{"formula": "orthorhombic CaSb5Sc4", "sg": "Immm", "xc": "r2SCAN+rVV10", "calculated VBM–CBM gap [eV]": 0.00}
{"formula": "LiRa2IO6", "sg": "Fm-3m", "xc": "HSE06", "calculated VBM–CBM gap [eV]": 4.00}